Computed values

crystal; case; theory; remark; result
the reactant complex of the gas-phase protolysis GaF2I + HI → GaFI2 + HF; singlet; ωB97M-V//ωB97X-D3(BJ); not checked against measurements; enthalpy at 298 K relative to the separated reactants -32.3 kJ/mol
amorphous In-Ga-Zn oxide (In:Ga:Zn = 1:3:6); "Ga atom (bonded to 5 O; 3.43 Å from the defect) at interstitial H (charge +1; as a hydroxyl; nearest metals Zn at 2.4 Å, Zn at 2.4 Å, Zn at 2.5 Å, In at 2.8 Å and Ga at 2.8 Å)"; r²SCAN; "such values missed their lab check; a learned potential made the glass; includes a lasting rearrangement of the glass"; "quadrupole coupling C_Q of ⁷¹Ga 8.4 MHz; field-gradient asymmetry η 0.88"